Computed values

We ran RPBE on Ti segregated to the Σ11 (332)[1-10] symmetric tilt GB in face-centred cubic Al (with 0.89 solute atoms per square nanometre) (remark: the same calculation in r2SCAN missed its lab check) and found that its energy change on moving the solute from its most stable bulk Al site to the most stable segregation site (negative if bound) is -0.05 eV.